Computed values

| Formula | Symmetry | System | Method | Remark | Result |
|---|---|---|---|---|---|
| Li9NSe3 | Pm-3m | on the lattice of Li9NS3 | HSE06 hybrid DFT | - | avg. NN distance r_NN 2.180 Å; average of the 10 shortest interatomic distances from the Se site 2.550 Å |
| Al₈Ga₂P₄Sb₅As | C2, No. 5 | (001) plane strained biaxially by +2%, remaining dimensions unchanged | HSE06 hybrid DFT | - | avg. NN distance r_NN 2.513 Å; d_min(Ga–first shell) 2.473 Å; longest Ga bond length in the first coordination shell 2.642 Å |
| Al₂Pt₄MnV | P4mm, No. 99 | +2.25% [100]/[001] shear strain | GGA-PBEsol | - | avg. NN distance r_NN 2.653 Å; d_min(Mn–first shell) 2.648 Å; longest Mn bond length in the first coordination shell 2.791 Å |
| Sb3Cl14Br | I4/m | on the lattice of P3Cl14Br | HSE06 hybrid DFT | - | avg. NN distance r_NN 2.360 Å; average distance from the Sb site to the atoms in its nearest-neighbour shell 2.306 Å |
| Sn₂CuAs₃ | Cc, No. 9 | +3% [100]/[010] shear strain | r2SCAN meta-GGA | - | avg. NN distance r_NN 2.458 Å; d_min(As–first shell) 2.363 Å; longest As bond length in the first coordination shell 2.675 Å |
| NbV4Rh5 | P4/mmm | +2.4% uniaxial strain along [100], other dimensions held | r2SCAN meta-GGA | - | avg. NN distance r_NN 2.654 Å; d_min(Nb–first shell) 2.750 Å; longest Nb bond length in the first coordination shell 2.844 Å |
| SnNi₅Mg | P4/mmm, No. 123 | with the lattice vectors of MgPd₅Sn | r2SCAN meta-GGA | - | avg. NN distance r_NN 2.684 Å; average distance from the Ni site to the atoms in its nearest-neighbour shell 2.746 Å |
| In₂Pu | Cmmm, No. 65 | (100) plane strained biaxially by +2.25%, remaining dimensions unchanged | GGA-PBEsol | not the ground state | avg. NN distance r_NN 3.036 Å; d_min(Pu–first shell) 3.222 Å; longest Pu bond length in the first coordination shell 3.406 Å |
| Cu₄WTi₅ | P4/mmm, No. 123 | with the lattice vectors of Ti₅WRu₄ | GGA-PBEsol | - | avg. NN distance r_NN 2.652 Å; average of the 8 shortest interatomic distances from the Cu site 2.654 Å |
| PtTlPO₆ | P312, No. 149 | with the lattice vectors of TlPtAsO₆ | r2SCAN meta-GGA | - | avg. NN distance r_NN 1.841 Å; average of the 6 shortest interatomic distances from the P site 1.742 Å |
| WHfAg₂O₆ | Fm3̄m, No. 225 | - | HSE06 hybrid DFT | doubtful: two programs disagree under PBEsol | avg. NN distance r_NN 2.107 Å; average of the 6 shortest interatomic distances from the W site 1.912 Å |
| Co₂B₃ | P6₃/mmc, No. 194 | with the lattice vectors of Ru₂B₃ | r2SCAN meta-GGA | - | avg. NN distance r_NN 2.045 Å; average of the 7 shortest interatomic distances from the Co site 2.183 Å |
| Sr2Zn2As3 | C2/m | -3.6% biaxial strain in the (001) plane, other dimensions held | r2SCAN meta-GGA | - | avg. NN distance r_NN 2.650 Å; d_min(Sr–first shell) 2.996 Å; longest Sr bond length in the first coordination shell 3.390 Å |
| Ca2SeF2 | P-3m1 | on the lattice of Ca2SF2 | HSE06 hybrid DFT | - | avg. NN distance r_NN 2.398 Å; average of the 6 shortest interatomic distances from the Se site 2.856 Å |
| FeCl2F6 | R-3 | on the lattice of OsCl2F6 | r²SCAN+D3(BJ) | doubtful | avg. NN distance r_NN 1.793 Å; average of the 6 shortest interatomic distances from the Fe site 1.763 Å |
| Tl₆Zr | Fm3̄m, No. 225 | with the lattice vectors of ZrIn₆ | r2SCAN meta-GGA | - | avg. NN distance r_NN 3.149 Å; average of the 10 shortest interatomic distances from the Tl site 3.149 Å |
| ScPd3B | Pm-3m | on the lattice of LaPd3B | GGA-PBEsol | - | avg. NN distance r_NN 2.354 Å; average of the 12 shortest interatomic distances from the Sc site 3.074 Å |
| ZrTaBSn | P3m1, No. 156 | with the lattice vectors of ZrTaCSn | r2SCAN meta-GGA | - | avg. NN distance r_NN 2.446 Å; average of the 6 shortest interatomic distances from the B site 2.283 Å |
| H₄CoO₂Br₂ | C2/m, No. 12 | - | GGA-PBEsol | - | avg. NN distance r_NN 1.383 Å |
| alpha-Ga₂O₃ | R3̄c, No. 167 | +0.75% [0001]/[112̄0] shear strain | HSE06 hybrid DFT | - | avg. NN distance r_NN 1.924 Å; d_min(O–first shell) 1.923 Å; longest O bond length in the first coordination shell 2.088 Å |
| Al₄PtCoRh₂ | R3̄m, No. 166 | (0001) plane strained biaxially by +2%, remaining dimensions unchanged | GGA-PBEsol | - | avg. NN distance r_NN 2.517 Å; d_min(Al–first shell) 2.475 Å; longest Al bond length in the first coordination shell 3.115 Å |
| HgSn₂Mg₂Te₅ | P1, No. 1 | with the lattice vectors of Cd₂Sn₂HgTe₅ | GGA-PBEsol | - | avg. NN distance r_NN 2.983 Å; average of the 6 shortest interatomic distances from the Mg site 3.005 Å |
| W6Si3C2N | P2 | +1% biaxial strain in the (001) plane, other dimensions held | r2SCAN meta-GGA | - | avg. NN distance r_NN 2.285 Å; d_min(C–first shell) 2.180 Å; longest C bond length in the first coordination shell 2.208 Å |
| Zn₄HgS₂Te₃ | Cm, No. 8 | (001) plane strained biaxially by -2.25%, remaining dimensions unchanged | HSE06 hybrid DFT | - | avg. NN distance r_NN 2.427 Å; d_min(Te–first shell) 2.592 Å; longest Te bond length in the first coordination shell 2.782 Å |
| Hg₂PdCs₂Cl₈ | C2/m, No. 12 | with the lattice vectors of Tl₂PdHg₂Cl₈ | r²SCAN+rVV10 | - | avg. NN distance r_NN 2.478 Å; average of the 10 shortest interatomic distances from the Cs site 3.390 Å |
| BaZnSi | P63/mmc | +2.4% biaxial strain in the (10-10) plane, other dimensions held | r2SCAN meta-GGA | - | avg. NN distance r_NN 2.862 Å; d_min(Si–first shell) 2.516 Å; longest Si bond length in the first coordination shell 2.555 Å |
| Cu₂Te₂Se | C2/m, No. 12 | with the lattice vectors of Ag₂Te₂Se | r2SCAN meta-GGA | - | avg. NN distance r_NN 2.777 Å; average of the 6 shortest interatomic distances from the Cu site 2.817 Å |
| Hg5SnSe4Te2 | Pm | on the lattice of Pb5SnSe4Te2 | GGA-PBEsol | - | avg. NN distance r_NN 2.787 Å; average of the 6 shortest interatomic distances from the Hg site 3.084 Å |
| CaGaAsO | P63mc | +2.25% shear strain between [0001] and [1-100] | HSE06 hybrid DFT | - | avg. NN distance r_NN 2.126 Å; d_min(Ga–first shell) 1.867 Å; longest Ga bond length in the first coordination shell 1.867 Å |
| stannite-type ZnCu₂GeS₄ | - | +3% [001]/[100] shear strain | r2SCAN meta-GGA | - | avg. NN distance r_NN 2.271 Å; d_min(Ge–first shell) 2.249 Å; longest Ge bond length in the first coordination shell 2.261 Å |
| Sn₂Mn₃ | Pnma, No. 62 | +3.6% [100]/[010] shear strain | GGA-PBEsol | - | avg. NN distance r_NN 2.558 Å; d_min(Sn–first shell) 2.579 Å; longest Sn bond length in the first coordination shell 3.163 Å |
| Pb₂Pt₂La | P4/nmm, No. 129 | with the lattice vectors of LaPt₂Ge₂ | r2SCAN meta-GGA | - | avg. NN distance r_NN 2.652 Å; average distance from the Pb site to the atoms in its nearest-neighbour shell 2.539 Å |